Within LDA, the Hf_La defect in BaLa2RuO6 (space group R-3) (site fraction 1/8) is found to have a net spin magnetisation per cell of 7 Bohr magnetons and a maximum local spin moment of 1.288 Bohr magnetons. Within r²SCAN+D3(BJ), the V_Sn^{×} defect (next to 3 S and 3 Se) in TiSn3S6Se2 (space group P-3m1) (supercell of 36 atoms) is found to have a calculated largest energy gap near the Fermi level of 0.679 eV and a calculated E_gap (HOMO-LUMO) of 0.679 eV. Within optB88-vdW, the V_N^{×} defect (next to 2 N, 3 Ti and 3 Zr) in HfZr2TiN4 (space group P3m1) (32-atom supercell, elemental reference states) (remark: doubtful: it includes the strain energy of another functional's geometry) is found to have an energy of formation of 3.47 eV. Ca2SF2 (space group P-3m1) was studied in HSE06, where its average volume per atom equals 17.4 Å3/atom. The (11-20) face of Cd5S2Se3 (space group R3m) (8.5 Å slab) was studied in HSE06, where its CBM depth below vacuum equals 4.02 eV. Within PBEsol, Sr2Au2Sb (space group Immm) is found to have an electronic DOS in a window of about ±0.4 eV centered on the Fermi energy of 0.478 states/eV per atom, a G_VRH of 19.12 GPa, a Young's modulus (Voigt–Reuss–Hill average) of 51.39 GPa and a Poisson's ratio (Voigt–Reuss–Hill average) of 0.344. The Ni_Co^{×} defect in CoNi5Si6 (space group Pmm2) (supercell of 48 atoms) was studied in r²SCAN+rVV10, where its electronic DOS in a window of about ±0.4 eV centered on the Fermi energy equals 0.239 states/eV per atom. The Zr_Ta defect (site 3 of 3) in Ta3WO6 (space group R3) (site fraction 1/12) was studied in mBEEF (remark: doubtful: the cells may differ in a second way, such as a distortion that only some of them made, so their differences needn't come from the stated change), where its electronic DOS in a window of about ±0.4 eV centered on the Fermi energy equals 0.333 states/eV per atom. The Ge_Mn defect in Rb2MnF5 (space group P4/mmm) (site fraction 1/4) was studied in HISS (remark: doubtful), where its calculated largest energy gap near the Fermi level equals 3.354 eV. Within B1WC, NaN3 (space group R-3m) is found to have a calculated largest energy gap near the Fermi level of 5.402 eV and a calculated E_gap (HOMO-LUMO) of 5.402 eV. Within optPBE-vdW, the V_Cs^{×} defect in CsAgF3 (space group Cmmm) (supercell of 30 atoms) is found to have an electronic DOS in a window of about ±0.4 eV centered on the Fermi energy of 0.249 states/eV per atom. Within r²SCAN, a neutral Sc-on-Ge antisite in Sc4GeS2 (space group P21/m) (28-atom cell) is found to have an electronic DOS in a window of about ±0.4 eV centered on the Fermi energy of 0.602 states/eV per atom. Within PBEsol, Mo3Al8 (space group C2/m) is found to have an E_form of -0.33 eV/atom. The (110) surface of Pt4Pd5Zn4 (space group I4/m) (6.8 Å film) was studied in r²SCAN, where its electronic DOS in a window of about ±0.2 eV centered on the Fermi energy equals 0.528 states/eV per atom. Zr4MoGa3 (space group I4/mcm) was studied in PBEsol, where its Debye temperature derived from elastic moduli equals 333.4 K. Within PBEsol, HfTiMo2N4 (space group C2/m) is found to have an incompressibility of 314 GPa. Within r²SCAN, the (001) surface of marcasite-type NiSe2 (space group Pnnm) (7.3 Å film) is found to have a surface energy σ of 0.49 J m⁻². Within MACE-MPA-0 (machine-learned potential), Ti3Mn3Cr2 (space group R-3m) is found to have an average volume per atom of 13.0 Å3/atom. Within PBEsol, the Al_Pb defect in Zr5Pb3Sb (space group P6_3/mcm) (site fraction 1/12) is found to have an electronic DOS in a window of about ±0.4 eV centered on the Fermi energy of 0.529 states/eV per atom. GeBiSbTe4 (space group P2_1/m) was studied in r²SCAN+rVV10, where its mean interatomic distance between bismuth and its 6 nearest neighbouring atoms equals 3.144 Å and its mean interatomic distance between antimony and its 6 nearest neighbouring atoms equals 3.106 Å. The (100) face of WPt5 (space group Cmmm) (5.8 Å slab) was studied in r²SCAN, where its electron work function equals 5.34 eV. Within r²SCAN, CuTl2PbN6O12 (space group Fmmm) (remark: doubtful: this method may have relaxed the cell to another structure than the given one) is found to have a maximum local spin moment of 0.541 Bohr magnetons. Within HSE06, Cs2MoO2S2 (space group C2/c) is found to have a unit-cell edge length a of 12.34 Å, a b of 7.705 Å, a lattice parameter c of 10.68 Å, a crystallographic density D_x of 3.573 g/cc, a mean nearest-neighbor separation of 2.268 Å and a cell angle beta (conventional cell) of 123.0 °. The P_Ge defect (site 4 of 4) in Si5CGe4 (space group P1) (site fraction 1/12) was studied in r²SCAN (remark: doubtful: the cells may differ in a second way, such as a distortion that only some of them made, so their differences needn't come from the stated change), where its unit-cell edge length a equals 3.821 Å, its b equals 5.250 Å, its lattice parameter c equals 9.942 Å, its mean separation between the doped site and its nearest neighbour (NN) equals 1.782 Å and its volumetric strain based on volume per atom equals 0.047 %. Within HSE06, Al substituting for Si (site 4 of 4) in HfSi2C3 (space group P3m1) (25% Al) is found to have a calculated E_gap (HOMO-LUMO) of 0.000 eV. Within BEEF-vdW, the P_Ge defect (site 1 of 3) in Si8C5Ge3 (space group Cm) (site fraction 1/6) is found to have an electronic DOS in a window of about ±0.4 eV centered on the Fermi energy of 0.131 states/eV per atom. Within MACE-MPA-0+D3(BJ) (machine-learned potential), the (001) face of Ba2Ag2S2Se (space group C2/m) (17.8 Å slab) is found to have a surface energy σ of 0.47 J m⁻². The (001) face of Mo4AlS8 (space group I-4m2) (9.7 Å slab) was studied in PBEsol, where its net magnetization equals 0.04 μ_B/atom. Within r²SCAN, the Cu_Ag defect in Ca3Pd2Ag (space group P4/mmm) (site fraction 1/4) is found to have a unit-cell edge length a of 3.555 Å, a lattice parameter c of 10.68 Å, a mean dopant-site bond length (CN = 14) of 3.329 Å and a volumetric strain based on volume per atom of -0.950 %. Within HSE06, the Ru_Ag^{×} defect in Ru6IrAg (space group P4/mmm) (supercell of 32 atoms) is found to have an electronic DOS in a window of about ±0.4 eV centered on the Fermi energy of 0.841 states/eV per atom. Mg4Ag3Ga (space group P4/mmm) was studied in HSE06, where its electronic DOS in a window of about ±0.4 eV centered on the Fermi energy equals 0.265 states/eV per atom. The (010) face of YNiZn3 (space group P2_1/m) (6.0 Å slab) was studied in LDA, where its calculated VBM–CBM gap equals 0.00 eV.